Calculated properties

SnZnRuTi (I$\bar{4}$m2)
functional: PET-OMAD-S (machine-learned potential)
ΔE$_f$: -0.27 eV per atom

PdRb$_2$F$_2$Br$_2$ (Pmm2)
functional: PET-MAD-S 1.6 (machine-learned potential)
ΔE$_f$: -1.92 eV per atom

ZnCd$_6$Te$_7$ (R3m)
functional: BEEF-vdW
remark: doubtful: it includes the strain energy of another functional's geometry
ΔE$_f$: -0.43 eV per atom

MgZnS2 (Pmmn)
functional: GGA-PBEsol
ΔE$_f$: -1.00 eV per atom

BaHfSe3 (P-1)
functional: GGA-PBEsol
ΔE$_f$: -1.63 eV per atom

c-boron arsenide
functional: LDA
ΔE$_f$: -0.03 eV per atom

ZrHf$_2$Mg (P4mm)
functional: r²SCAN
ΔE$_f$: 0.02 eV per atom

Mg2NBr (R-3m)
functional: LDA
ΔE$_f$: -1.51 eV per atom

Sc4InGaN6 (C2/m)
functional: PET-OMat-S (machine-learned potential)
ΔE$_f$: -1.23 eV per atom

La4Cu2O (I4/mmm)
functional: r²SCAN
ΔE$_f$: -0.93 eV per atom

Ga7Sn3 (C2/m)
functional: PET-OMat-S (machine-learned potential)
remark: doubtful: it relaxed to a cell whose proportions differ from the given one's by over 8%
ΔE$_f$: 0.03 eV per atom

Cd3PbSe4 (Pm-3m)
functional: r²SCAN
ΔE$_f$: -0.62 eV per atom

AlCuAuZr (F$\bar{4}$3m)
functional: LDA
ΔE$_f$: -0.48 eV per atom

In5Al2Sb7 (I-4m2)
functional: r²SCAN
ΔE$_f$: -0.24 eV per atom

Ru$_2$TaZr (P4/mmm)
functional: SevenNet-0 (machine-learned potential)
ΔE$_f$: -0.52 eV per atom

Hg$_2$Ca (Imma)
functional: PET-OMat-S (machine-learned potential)
ΔE$_f$: -0.45 eV per atom
experimental value: Hg2Ca (phase not stated): formation enthalpy -169 kJ/mol (298 K, Knudsen effusion mass spectrometry)

InRu$_3$Mg$_2$ (Cmmm)
functional: PET-OMat-S (machine-learned potential)
ΔE$_f$: 0.21 eV per atom

InNi$_2$Nb (Fm$\bar{3}$m)
functional: r²SCAN+rVV10
ΔE$_f$: -0.22 eV per atom

Ge$_3$Sn$_2$SeTe$_4$ (I4mm)
functional: optB88-vdW
remark: doubtful: it includes the strain energy of another functional's geometry
ΔE$_f$: -0.17 eV per atom

HgSnTeSe (Cm)
functional: r²SCAN
ΔE$_f$: -0.19 eV per atom

Al$_3$GaP$_3$N (Pmm2)
functional: WC
ΔE$_f$: -0.58 eV per atom

Rh$_5$Cr (Cmmm)
functional: r²SCAN
ΔE$_f$: -0.10 eV per atom

PtZrS$_3$Te (P3m1)
functional: r²SCAN+rVV10
ΔE$_f$: -0.95 eV per atom

BeCd2Hg3Te6 (P3m1)
functional: r²SCAN
ΔE$_f$: -0.31 eV per atom

In$_2$SnGeN$_4$ (I$\bar{4}$2m)
functional: SevenNet-l3i5 (machine-learned potential)
ΔE$_f$: 0.17 eV per atom

Cs$_2$Ca$_2$AsBi (P4mm)
functional: PBEsol+D3(BJ)
ΔE$_f$: -0.84 eV per atom

In$_4$ScLu$_3$ (I4/mmm)
functional: r²SCAN+SOC
ΔE$_f$: -0.51 eV per atom

Cd$_4$Cl$_3$FAt$_4$ (I$\bar{4}$2m)
functional: BEEF-vdW
ΔE$_f$: -0.86 eV per atom

Mo2InGaO8 (Imm2)
functional: HSE
ΔE$_f$: -1.76 eV per atom

AgLuF$_4$ (P4/mmm)
functional: r²SCAN
ΔE$_f$: -3.30 eV per atom

AlAgSeS (I2$_1$2$_1$2$_1$)
functional: LDA
ΔE$_f$: -0.70 eV per atom

GaIn$_4$P$_3$As$_2$ (R3m)
functional: PET-MAD-S 1.6 (machine-learned potential)
ΔE$_f$: -0.36 eV per atom